Simulation summary

Formula, Symmetry, Case, Method, Remark, Result
amorphous indium gallium zinc oxide with an atomic ratio of In:Ga:Zn = 2:1:2, -, "In atom (neighbours O at 2.18, 2.18, 2.19 and 2.22 Å; H at 1.89 and 2.10 Å; nearest metal Zn at 3.00 Å; 1.89 Å from the defect) at an O vacancy holding two H (charge 0; as two H on metals; the missing O was bonded to 3 In and 1 Zn; nearest metals In at 2.0 Å, Zn at 2.1 Å, In at 2.2 Å, In at 2.3 Å and Zn at 3.6 Å)", r2SCAN, "such values missed their lab check, which had only other elements; a learned potential made the glass", C_Q(¹¹⁵In) -171 MHz; quadrupolar asymmetry parameter ηQ 0.82
"BaTiO3 in the perovskite structure with 1 Ca and 1 Zr substituting for Ba and Ti, respectively, per 8 f.u.", -, "SG R3m, 1 SQS cell, unstressed", r²SCAN+rVV10, not checked against measurements, mean zirconium–ligand distance 2.084 Å; minimum Zr bond distance d_min 2.056 Å; effective CN of Zr atoms 6; largest deviation of Zr from its ideal lattice site 0.08 Å; largest deviation of O from its ideal lattice site 0.09 Å
uncovered (111) face of rhodium, -, "surface Rh atom (bonded to 9 Rh, and to Cl and Ta of the adsorbate; 0.1 Å above the adsorbate-free surface's top heavy atom; one of 2 alike) beside the adsorbed product of the step TaCl5 → TaCl4* + Cl*, adsorbate coverage of 1.01 per nm²", RPBE ΔSCF on r²SCAN+rVV10 geometries, "its lab check passed, but had no case like this; the product may have lower forms", "Rh 3d5/2 core-level binding energy (CLBE, Fermi-level reference, aligned to one measured peak) 306.95 eV; Rh 3d5/2 chemical shift referenced to the substrate's own Rh 3d5/2 line -0.27 eV"
HF-induced splitting of In(OH)2(H2O)-AsH2 (InAs model cluster) at its In–As bond under aqueous conditions, -, "2 extra explicit H2O, [etchant] = 1 M, incoming ligand coordinates to the metal first", ωB97M-V/SMD//B3LYP-D4, "this method missed its lab check; the change with temperature is unreliable; the metal has fewer neighbors than in many solids, so may react far more easily than its film; the metal may hold too few waters; ωB97M-V's barriers on metals are below measured ones", Gibbs free energy barrier at 80 °C (largest rise from the reactants or any preceding minimum) 103.5 kJ/mol; per-bond log10 TST rate (rate in s⁻¹) for 1 M etchant at T = 80 °C -2.4
the (0001) twin boundary in WC-type TaN, -, "pulled along its normal at 0 K with the lateral lattice held, 16-site bicrystal 2.9 Å across at its narrowest with boundaries 11 Å apart, 520 eV cutoff, strain counted from the clean bicrystal's length, tension positive", PBEsol, not fully relaxed, normal stress under 21% tensile strain 57.9 GPa
polar orthorhombic (Pca21) Hf0.5Zr0.5O2 with Ba on 6.25% of the cation sites and compensating vacancies on 3.12% of the O sites, -, "(111) film at 0% biaxial strain, one quasi-random Hf15Zr15Ba2O62 cell", r²SCAN+rVV10, not checked against measurements, a-axis length 5.297 Å; lattice parameter b 5.034 Å; cell length c 5.118 Å
Ta4N3, "I4/mmm, tetragonal", "K substituting for Ta (K_Ta), B1-derived structure with ordered vacancies, energetically preferred inequivalent site", RPBE on r²SCAN geometries, not checked against measurements, "defect formation energy of dissolved K, chemical potentials fixed by bulk K and bulk Ta 3.71 eV"
"ZrO2 (polar orthorhombic, No. 29) doped with Ge and Ce on 6.25% and 6.25% of the cation sites respectively", -, "σ = 0, single SQS configuration, Zr28Ge2Ce2O64", r²SCAN+rVV10, not checked against measurements, a-axis length 5.307 Å; lattice parameter b 5.080 Å; cell length c 5.093 Å
hydrogen interstitial (H_i) in a-In-Sn-Zn-O with In:Sn:Zn = 3:1:2, -, -, HSE06, a learned potential made the glass; probably too shallow; leaves out levels buried in the valence band, "site-to-site spread (SD) of the occupied H Kohn-Sham eigenvalue, charge state -1 0.16 eV"
surface reaction CH3OH* → CH3O* + H* over Ru(10-15) at a chd coverage of 1.2 per nm², -, "1.69 nm² cell, chd: 1,3-cyclohexadiene", RPBE//rev-vdW-DF2, not checked against measurements, energy of reaction with all species adsorbed separately -0.77 eV
single Co adatom on monolayer h-BN under 3% of biaxial tension, -, -, rev-vdW-DF2, the same calculation in r2SCAN+rVV10 missed its lab check on metal adatoms; a closer site of lower spin may have been missed, energy change on adsorbing an isolated atom on the surface (negative if bound) -0.679 eV
CH3CH2OH* → CH2CH2OH* + H* on acac-precovered Mo(110) (2.3 acac/nm²), -, "1.75 nm² cell, acac: acetylacetonate", harmonic transition-state theory on r²SCAN+rVV10//rev-vdW-DF2, the same calculation in rev-vdW-DF2 missed its lab check on clean surfaces' barriers; the layer has a lower arrangement that the search missed; any barrier to entering the layer is left out, "common logarithm of the reaction probability per surface collision from the gas phase at 300 °C, layer blocking not included -2.4"
(101) surface of α-cristobalite SiO2 with a single-silanol density of 4.9 nm⁻², -, "etch step (*O)SiF3 + ClF3(g) → *OClF2 + SiF4(g) (ClF3 breaking the last Si-O back bond; once the site has reacted with 2 HF), 1.63 nm² surface cell", HSE06-D3(BJ)//r²SCAN+rVV10 with a ωB97M-V cluster correction, not checked against measurements; a better way to the gas may need less, energy required to desorb the volatile reaction product 0.26 eV
hydroxylated (-111) face of monoclinic-phase HfO2 with singly coordinated OH at 2.3 nm⁻² and bridging OH at 2.3 nm⁻², -, "band of the antisymmetric Mo-Cl stretch of Cl bonded to Hf and Mo (one mode per cell) at the reacting site after the step O-H* + MoOCl4 → O-MoOCl3* + HCl, cell area 1.3 nm²", r²SCAN+rVV10, "not checked against measurements; other bonds also changed, which the equation doesn't show; the product may have lower forms; less sure, as it couples to atoms that were held", "infrared intensity I⊥ (per cell, field perpendicular to the surface plane) 1.2 km/mol"
uncovered (111) face of silver, -, "band of the antisymmetric Ag-N stretch of N bonded to two Ag and two C (mixed with the torsion of CH3 bonded to N; skeletal bend at N bonded to two Ag and two C; one mode per cell) at the reacting site after the step SiMe3(NMe2) → SiMe3* + NMe2*, cell area 1.2 nm²", rev-vdW-DF2, the product may have lower forms, average length of the stretching bonds 2.291 Å
Nb4N3, I4/mmm, Zn migration by the interstitial mechanism, RPBE on r²SCAN geometries, not checked against measurements; a lower path may be missing, "activation energy for migration within the (001) plane 3.45 eV; upper bound on the barrier to 3D long-range migration, Em 4.13 eV; highest saddle-point energy along the Zn diffusion path relative to bulk Zn 7.13 eV"